InBi<sub>3</sub>Te<sub>6</sub> (No. 36), (010) slab, 7.6 Å film
functional: HSE06
electron affinity: 4.17 eV

MgCdZnSe3 (P3m1), (11-20) surface, 4.2 Å film
functional: LDA
electron affinity: 3.88 eV